First-principles data

FeNTi (space group P4/nmm), moments alternating up-down-up-down; HSE06 (remark: doubtful); energy relative to the parallel start: 821.8 meV per Fe atom